Calculated properties

HSE06 run on tetragonal (P42/nmc) HfO2 with Al on 3.12% of the cation sites, Sc on 3.12% of the cation sites and compensating vacancies on 1.56% of the O sites, stress-free, one quasi-random Hf30AlScO63 cell (remark: not checked against measurements; the tetragonal cell is distorted, and is tetragonal only on average) finished: mean optical dielectric constant = 4.34
PBEsol run on Al-substituted ZrO2 in the monoclinic P21/c structure (12.5% of cation sites, filled layer by layer in adjacent planes normal to the polar phase's c axis) with charge-balancing vacancies on 3.12% of the O sublattice, variable-cell relaxation to zero stress, Zr28Al4O62 supercell (remark: not checked against measurements) finished: mean optical dielectric constant = 5.00